Computed values

crystal  case  functional  remark  +3/+2 transition energy with respect to the valence-band top of monoclinic HfO2 [eV]
an O vacancy with added N near the interface of monoclinic HfO2(001) on amorphous SiO2  1.5 Å into the monoclinic HfO2 from interface 1  r2SCAN  one site in one model; the defect moves or rebonds away from this site; includes a wider rearrangement of the stack; the same calculation in HSE06 missed its lab check  0.41